DFT results

| crystal | space group | theory | remark | result |
|---|---|---|---|---|
| CoCu7 | P4/mmm | N12 | - | DOS within ~0.4 eV of EF 0.641 states/eV per atom; spin polarization around the Fermi energy -49.94 %; highest spin magnetic moment among all atomic sites 1.055 Bohr magnetons |
| hexagonal GaCo3Sc2 | No. 194 | rev-vdW-DF2 | - | DOS within ~0.4 eV of EF 1.228 states/eV per atom |
| LaGa6 | P4/nbm | HSE12s | doubtful | DOS within ~0.4 eV of EF 0.102 states/eV per atom |
| hexagonal Ga2NiZr6 | No. 189 | DFT-r2SCAN | - | DOS within ~0.4 eV of EF 1.011 states/eV per atom |